DFT results

crystal, symmetry, system, theory, remark, result
4H-SiC, P63mc, "interstitial Fe, 4H polytype, charge +1, spin 3/2, about C3v symmetry, nucleus: C with 4 Si at 1.88 to 1.89 Å, 4.99 Å from the atom with the most spin, mean of 3 alike", HSE06, -, A_iso(¹³C) 1.09 MHz; anisotropic ¹³C HFC A_aniso (A∥ = A_iso + 2A_aniso) 0.24 MHz; Voronoi spin population of the atom 0.003 electrons; p-projected spin magnetization within the atom's PAW sphere 0.001 electrons
cubic Nb, Im-3m, "freestanding (100) thin film (t = 1.16 nm), 7 monolayers", RPBE on rescaled r2SCAN geometries, not checked against measurements, energy per atom relative to the bulk crystal at 0 K 0.431 eV atom⁻¹; (E − E_bulk)/A at 0 K (A the nominal surface area) 2.17 J m⁻²
TaCl5(ad) + Al(N(CH3)2)2(ad) → TaCl4(ad) + Al(N(CH3)2)2Cl(ad) on Al3Ta(110) (Al-terminated), -, -, RPBE//rev-vdW-DF2, a lower minimum lies just before the saddle, ΔE‡ from the separately adsorbed reactants 0.24 eV
amorphous-phase InGaZnO4, -, "In atom (neighbours O at 2.07, 2.09, 2.19, 2.20 and 2.21 Å; nearest metal In at 3.23 Å; 2.36 Å from the defect) at an O vacancy (charge +2; the missing O was bonded to 1 In, 2 Ga and 1 Zn; nearest metals Ga at 2.3 Å, In at 2.4 Å, Ga at 2.5 Å, Ga at 2.8 Å and Zn at 2.9 Å)", r2SCAN, "such values missed their lab check, which had only other elements; a learned potential made the glass", ¹¹⁵In C_Q 296 MHz; electric field gradient asymmetry parameter 0.22
trigonal La2O3, P-3m1, "(0001) cleavage, A-type structure, cut between atomic planes 1.79 Å apart, with O outermost on both sides", r2SCAN+rVV10 on r2SCAN geometries, not checked against measurements, "ideal work of separation to form two surfaces relaxed with (1×1) periodicity 1.958 J m⁻²; rigid decohesion energy (sum over both surfaces, no relaxation) 1.985 J m⁻²; ideal cleavage strength (rigid separation, estimated at the opening where the r2SCAN stress peaks) 14.7 GPa"
(2×1)-reconstructed Si(100) surface with each dimer atom capped by one H, -, "C atom (in C10H24MoN3; bonded to 3 H and C; one of 6 alike) of the adsorbed product of the step Si-H* + Mo(NtBu)2(NMe2)2 → Si-Mo(NtBu)2(NMe2)* + HNMe2, adsorbed at an areal density of 0.85/nm²", HSE06 ΔSCF on r2SCAN+rVV10 geometries, not checked against measurements; the product may have lower forms, core-level C 1s binding-energy shift (relative to C bonded to 3 H and C in gaseous Mo(NtBu)2(NMe2)2) -0.35 eV
gaseous AlCp, -, -, PBE0-D3(BJ), -, "d(Al-C), central atom to ligand 2.342 Å; IAO charge on the central Al 0.29 e; net Bader charge on the Al center 0.79 e"
a Ge dangling bond (backed by two Si and one Ge) with added H near the interface of SiO2 on relaxed Si0.75Ge0.25(001), -, 0.9 Å into the Si0.75Ge0.25 from interface 1, HISS, one site in one model; a lower structure may be missing; the same calculation in HSE06 missed its lab check, passivation energy ΔE_pass w.r.t. molecular H2 at EF − E_VBM = Eg/2 in Si0.75Ge0.25 (< 0 if exothermic) -1.08 eV
planar-constrained hexagonal h-GaN with 2.08% of the cations replaced by B, -, "zero stress, one Ga47BN48 special quasirandom structure (SQS)", PBEsol, not checked against measurements, a 3.282 Å; c-axis length 4.790 Å
interfacial Co in the Ru(0001)/Ti-TiN(111) coincidence interface (Ti-terminated TiN), -, "energetically preferred site, 1.01 nm² of interface per solute atom, 16:13 surface cells matched at 13.9°, mismatch strain of 0.3% and 0.3% taken up by TiN", r2SCAN, "an idealized interface, with no sites tried inside the TiN", shortest Co-Ti distance from the solute 2.40 Å; shortest Co-Ru distance from the solute 2.51 Å; Bader charge of solute Co -0.10 e; Hirshfeld magnetic moment of the Co solute 1.47 μ_B; Co solute Voronoi volume 13.4 Å³
"(OH + H)/GaN(10-10) (1 OH per top Ga site, 1 H per top N site)", -, "etch step *Ga + *OH + HF(g) + HF(g) → *Ga-F + HF(g) + H2O(g) (HF turning OH into H2O, with a second HF as the proton's relay), simulation box with 0.99 nm² in-plane area", r2SCAN+rVV10, not checked against measurements, "ΔE (separated reactants → separated products) -0.25 eV; reaction energy ΔEr (free reactants to adsorbed products, desorption excluded) -1.54 eV; desorption energy E_des of both gas-phase products 1.29 eV"
dissociative electron attachment to gas-phase WCl5(OH2) yielding Cl⁻ and WCl4(OH2), -, -, ωB97M-V//ωB97X-D3(BJ), not checked against measurements, 0 K thermochemical limit for the reaction -1.04 eV